Simulation summary

## Ca2FP (Pmmn), (010) slab, slab thickness = 8.5 Å
HSE12s results
calculated minimum direct band gap: 0.660 eV

## TiTa2Si4Ge2 (P1)
DFT-LDA results
N(E) within ~0.4 eV of EF: 0.281 states/eV per atom

## GaInS2Se (Cmc21), 2D form, 1 ML
rVV10 results
formation enthalpy: -0.61 eV/atom

## Br13Cs6Li9S2 (Cm), near configuration
HISS results
calculated largest eigenvalue gap in the neighborhood of the Fermi level: 4.311 eV
calculated occupied-unoccupied gap: 4.311 eV

## rhombohedral KO3I (R3m), (11-20) surface, 12.3 Å film
DFT (r2SCAN) results
E_vac − E_CBM: 2.74 eV

## Mo5Ta (P-3m1)
DFT (PBEsol) results
remark: without LO-TO splitting
highest-frequency Γ mode without LO–TO splitting: 242 cm⁻¹

## ScNbO4 (C2/c), (010) surface, 15.7 Å film
HISS results
remark: doubtful: it includes the strain energy of another functional's geometry
γ_surf: 1.23 J m⁻²

## Cd3S2Te3Zn2 (R3m), (11-20) slab, slab thickness = 8.5 Å
DFT (r2SCAN) results
ionization potential (IP): 5.70 eV

## D022 NbPd3 (I4/mmm), Si substituting for Pd (site 1 of 2), 3.7% Si
DFT (PBEsol) results
N(E) within ~0.4 eV of EF: 0.499 states/eV per atom

## Ag5Ga4Zn2 (C2/m), (100) slab, slab thickness = 9.2 Å
hybrid DFT (HSE06) results
remark: doubtful: it includes the strain energy of another functional's geometry
γ_surf: 0.99 J m⁻²

## ZrGeSiN4 (I212121), Bi substituting for Ge, 1 in 4
hybrid DFT (HSE06) results
remark: doubtful
calculated largest eigenvalue gap in the neighborhood of the Fermi level: 0.890 eV
net spin magnetic moment per cell: 0.000 Bohr magnetons
largest single-site spin moment (m_max): 0.000 Bohr magnetons

## Cd3MgS6Zn2, (10-10)-cut slab, ~12 Å thick ({11-20} of the parent hexagonal lattice)
DFT (r2SCAN) results
calculated minimum direct band gap: 2.659 eV

## Al3Ca3Ge2Zn (P-62m)
MACE-MPA-0 (machine-learned potential) results
atomic volume: 21.0 Å³/atom

## BaSrGa2F10 (C2)
DFT (PBEsol) results
formation enthalpy: -3.17 eV/atom

## La2P4PtRh3 (C222), neutral lanthanum vacancy (V_{La}), 30 atoms per supercell
vdW-DF2 results
N(E) within ~0.4 eV of EF: 0.564 states/eV per atom

## InGa7Sb8 (Fmm2)
hybrid DFT (HSE06) results
cell length a: 8.756 Å
b-axis lattice constant: 17.51 Å
c-axis length: 12.37 Å

## Se10Sn2Ti2Zr (C2/m), 2D form, 2-layer-thick film
r²SCAN+D3(BJ) results
average distance from each atom to its closest neighbor: 2.608 Å
geometric thickness (center to center of the outermost atoms): 9.423 Å
mean interlayer spacing ⟨d⟩: 6.175 Å

## NbSbTi2 (P4/mmm), (110) slab, slab thickness = 9.7 Å
DFT (r2SCAN) results
work function φ: 4.27 eV

## Ag3Cu4 (Cm), (010) slab, slab thickness = 4.1 Å
DFT (r2SCAN) results
average distance from each atom to its closest neighbor: 2.499 Å
height difference between the highest and lowest nuclei in the film: 3.129 Å
minimum distance between any two atoms: 2.337 Å

## Mn5NiS8 (I-4m2), copper substitutional on manganese (Cu_{Mn}) (4-fold site), site fraction 1/10
DFT (PBEsol) results
N(E) within ~0.4 eV of EF: 0.511 states/eV per atom
DOS spin polarization near EF: -32.77 %
net spin magnetic moment per cell: 15.58 Bohr magnetons
largest single-site spin moment (m_max): 3.099 Bohr magnetons

## MnGe2 (I4/mcm), (101) surface, 13.2 Å film
optB86b-vdW results
remark: doubtful: it includes the strain energy of another functional's geometry
γ_surf: 1.53 J m⁻²

## Cu2GaMn (Fm-3m), chromium substitutional on manganese (Cr_{Mn}), site fraction 1/8
DFT (PBEsol) results
N(E) within ~0.4 eV of EF: 0.373 states/eV per atom
DOS spin polarization near EF: -3.91 %
net spin magnetic moment per cell: 27.52 Bohr magnetons
largest single-site spin moment (m_max): 3.421 Bohr magnetons

## AlCuSTe (Cc), (010) slab, slab thickness = 15.9 Å
N12 results
remark: doubtful: it includes the strain energy of another functional's geometry
γ_surf: 0.29 J m⁻²

## GeRb2Zn (Cmcm)
DFT (r2SCAN) results
cell length a: 10.96 Å
b-axis lattice constant: 7.901 Å
c-axis length: 6.397 Å
density: 3.703 g/cm3
average distance from each atom to its closest neighbor: 3.029 Å
minimum distance between any two atoms: 2.400 Å

## AsTe2Tl (R3m)
HSE03 results
calculated minimum direct band gap: 0.888 eV

## MoSe4V (Pm), 2D form, 2-layer-thick film
rev-vdW-DF2 results
work function φ: 5.65 eV

## C2CsN5 (C2/c), (001) slab, slab thickness = 6.0 Å
r²SCAN+SOC results
ionization potential (IP): 6.85 eV

## Al3AsN2 (P63mc), magnesium substitutional on aluminum (Mg_{Al}) (next to 4 N), site fraction 1/24
hybrid DFT (HSE06) results
N(E) within ~0.4 eV of EF: 0.060 states/eV per atom

## GaO4Zn3 (I-42m), neutral gallium vacancy (V_{Ga}), 32 atoms per supercell
DFT (r2SCAN) results
N(E) within ~0.4 eV of EF: 0.047 states/eV per atom

## Au2BiY2 (P4/mbm)
SevenNet-l3i5 (machine-learned potential) results
formation enthalpy: -0.81 eV/atom

## CsCoCl3 (P63/mmc), Cu substituting for Co, 16.7% Cu
hybrid DFT (HSE06) results
net spin magnetic moment per cell: 16 Bohr magnetons
largest single-site spin moment (m_max): 2.644 Bohr magnetons

## Ba2InPPb (P21/m), (010) slab, slab thickness = 7.1 Å
DFT (r2SCAN) results
work function φ: 3.50 eV